Within r2SCAN on r2SCAN+rVV10 geometries, an F atom (bonded to Si of the surface) of reacted hexafluorobutadiene (split into C4F5 (on Si) and F (on Si)) on dimerized Si(100) (2×1) with a monolayer of H, one on each dimer atom (surface coverage 0.85 nm⁻²) (remark: other products may be lower) is found to have a F Bader charge (ground state) of -0.86 e, a Bader charge on F in the core-hole state, including the charge of the hole of -0.06 e and a change in adsorbate Bader electron population from the ground state to the core-hole state (overestimates electron transfer) of 0.18. Within r2SCAN on r2SCAN+rVV10 geometries, an F atom (bonded to W; one of 3 alike) of intact adsorbed WF6 on amorphous Al2O3 with 7.2 F per nm² (coverage 0.90 per nm²) (remark: one small patch, and a learned potential made the glass; the surface is metastable, as it has a lower form; a bond of the surface opens) is found to have a F Bader charge (ground state) of -0.55 e and a difference between the highest and lowest initial-state F 1s shifts of like atoms of 0.37 eV. Within r2SCAN on r2SCAN+rVV10 geometries, an F atom (in F2N; bonded to N, and to Ti of the surface) of reacted NF3 (split into F2N (on Ti) and F (on Ti)) on TiN(111), with a full layer of O in the places of the next N, and H on one O in three (coverage 1.08 per nm²) (remark: an idealized termination; other products may be lower) is found to have a F Bader charge (ground state) of -0.40 e, a Bader charge on F in the core-hole state, including the charge of the hole of 0.07 e and a change in adsorbate Bader electron population from the ground state to the core-hole state (overestimates electron transfer) of 0.76. An F atom (in F5Mo; bonded to Mo; F-Mo 1.88 Å; one of 4 alike) of reacted MoF6 (split into F5Mo (on N) and F (on Si)) on amorphous Si3N4 with areal densities of 4.3 × 10¹⁴ NH2/cm² and 4.3 × 10¹⁴ NH/cm² (surface coverage 0.86 nm⁻²) was studied in r2SCAN on r2SCAN+rVV10 geometries (remark: one small patch, and a learned potential made the glass; the surface is metastable, as it has a lower form; other products may be lower), where its F Bader charge (ground state) equals -0.63 e, its Bader charge on F in the core-hole state, including the charge of the hole equals 0.03 e, its change in adsorbate Bader electron population from the ground state to the core-hole state (overestimates electron transfer) equals 0.25 and its difference between the highest and lowest initial-state F 1s shifts of like atoms equals 0.18 eV. An F atom (in FXe; bonded to Xe) of reacted XeF2 (split into FXe (on O) and F (on Si)) on amorphous SiO2 with 4.1 OH per nm² (coverage 0.69 per nm²) was studied in r2SCAN on r2SCAN+rVV10 geometries (remark: one small patch, and a learned potential made the glass; the surface is metastable, as it has a lower form; other products may be lower), where its F Bader charge (ground state) equals -0.59 e. An F atom (bonded to Hf of the surface) of reacted ClF3 (split into ClF (on O) and 2 × F (on Hf)) on clean m-HfO2(-111) (surface coverage 0.76 nm⁻²) was studied in r2SCAN on r2SCAN+rVV10 geometries (remark: other products may be lower), where its F Bader charge (ground state) equals -0.71 e, its Bader charge on F in the core-hole state, including the charge of the hole equals 0.01 e and its change in adsorbate Bader electron population from the ground state to the core-hole state (overestimates electron transfer) equals 0.24. Within r2SCAN on r2SCAN+rVV10 geometries, an F atom (in a molecule with no bond to the surface; bonded to Cl; 0.4 Å above the adsorbate-free surface's top heavy atom) of intact adsorbed ClF3 on bare a-InGaZnO4 (surface coverage 0.86 nm⁻²) (remark: one small patch, and a learned potential made the glass; partly dissociated, with a bond stretched by over 18%; at best metastable, as a reacted form is lower; less sure, as electrons probably drifted into a level that the hole pulls down) is found to have a Bader charge on F in the core-hole state, including the charge of the hole of 0.08 e and a change in adsorbate Bader electron population from the ground state to the core-hole state (overestimates electron transfer) of 0.40. Within r2SCAN on r2SCAN+rVV10 geometries, an F atom (in F4W; bonded to W) of the adsorbed product of the step WF5* → WF4* + F* (earlier: WF6 dissociates at its bond to F) on clean Mo(110) (surface coverage 0.89 nm⁻²) (remark: the product may have lower forms) is found to have a F Bader charge (ground state) of -0.62 e, a Bader charge on F in the core-hole state, including the charge of the hole of 0.01 e and a change in adsorbate Bader electron population from the ground state to the core-hole state (overestimates electron transfer) of 0.80.